Computed values

1. hexagonal SnPt3Ge2 (space group P6/mmm), constrained to the SnCo3Ge2 lattice: DFT-r2SCAN (remark: without LO-TO splitting) maximum zone-center phonon frequency (no LO-TO splitting) 370 cm⁻¹
2. tetragonal RuGa2 (space group I4/mmm), constrained to the RuAl2 lattice: DFT-r2SCAN mean NN distance 2.597 Å, avg. NN distance at the Ga site (14 neighbors) 2.793 Å
3. K2BaSrI6 (space group R3), -1.5% biaxial strain in the (0001) plane: DFT-r2SCAN lattice parameter along the a axis 8.619 Å, unit cell dimension c 23.38 Å, calculated density 3.526 g cm⁻³, mean NN distance 3.343 Å, minimum first-shell distance around Ba 3.416 Å, longest Ba bond length in the first coordination shell 3.476 Å
4. In3PO7 (space group R3m): DFT-HSE06 calculated minimum direct energy gap 3.851 eV
5. cubic TaPtCuZn (space group F-43m): PET-OMAD-S (machine-learned potential) (remark: without LO-TO splitting) maximum zone-center phonon frequency (no LO-TO splitting) 174 cm⁻¹
6. rhombohedral Rb3YCl6 (space group R-3): HSE03 calculated band gap E_g 6.2 eV
7. Ti3C2 (space group C2/m): optB86b-vdW D(E) averaged from about 0.2 eV below to about 0.2 eV above E_F 0.434 states/eV per atom
8. trigonal Ca3Cd2Cu2As4 (space group P-3m1), constrained to the Ca3Mg2Cu2As4 lattice: DFT-HSE06 lowest Γ-point phonon frequency excluding acoustic modes (imaginary reported as negative) 51.73 cm⁻¹
9. tetragonal CuGa2AsTe2 (space group I-4m2): DFT-HSE06 lattice parameter along the a axis 4.165 Å, unit cell dimension c 17.97 Å, calculated density 5.681 g cm⁻³, mean NN distance 2.531 Å, average bond length from Cu to its 4 closest atoms 2.567 Å
10. trigonal B3GaSb4 (space group P3m1): DFT-PBEsol formation enthalpy 0.4 eV/atom
11. AgPdSn2 (space group P4/mmm): PET-MAD-S 1.6 (machine-learned potential) (remark: without LO-TO splitting) maximum zone-center phonon frequency (no LO-TO splitting) 118 cm⁻¹
12. tetragonal Ga2NSb (space group P-4m2): DFT-PBEsol calculated density 6.105 g cm⁻³, mean NN distance 2.247 Å, lattice parameter along the a axis 3.705 Å, unit cell dimension c 10.90 Å, avg. NN distance at the Sb site (4 neighbors) 2.593 Å